We ran the study of adsorption in HSE06 (starting from r2SCAN+rVV10's structures) on a (010) slab of MgIn₂SnN₄ (space group Pc) and found that its adsorption energy of S by HSE06 is -0.27 eV.